Simulation summary

compound & symmetry & method & energy of formation [eV/atom] \\
\hline
BaCu₄Te₃ & #63 & r²SCAN & -0.56 \\
BaCu₂Si & #194 & r²SCAN & -0.29 \\
TlBiSnBr₆ & #102 & r²SCAN+rVV10 & -0.80 \\
CaYMo2O6 & Pm & r²SCAN+U & -2.79 \\